Computed values

La2Ni4AgP3 (P-4m2), neutral Ni vacancy (site 1 of 3), 30-atom cell, from the pure elements by DFT-r2SCAN (remark: doubtful: it includes the strain energy of another functional's geometry) -> defect formation energy 0.53 eV
Pb5Sn2Se2Te5 (Cm), Li at the Pb position (Li_{Pb}) (site 2 of 5), 1 in 15 by DFT-HSE06 -> calculated widest gap near the Fermi level 0.795 eV, calculated gap between filled and empty levels 0.000 eV
PtCu3 (I4/mmm), (100) surface, 7.4 Å film by r2SCAN+SOC -> density of states within about 0.2 eV of the Fermi level 0.402 states/eV per atom
Cd6NiPtAu4 (I4/mmm) by optB88-vdW -> volume 18.4 Å³/atom
L12 CrNi3 by OFR2 -> net moment 0.55 μB/atom
Ti2ZnGe3(010) (Amm2), 3.7 Å film by SG4 (remark: doubtful: it includes the strain energy of another functional's geometry) -> surface energy 1.88 J/m2
SrZnBiSb(100) (I4/mmm), 4.5 Å film by DFT-HSE06 (remark: doubtful: it includes the strain energy of another functional's geometry) -> surface energy 0.41 J/m2
Ag3Ga2 (R-3) by PET-MAD-S 1.6 (machine-learned potential) (remark: without LO-TO splitting) -> top optical phonon 210 cm-1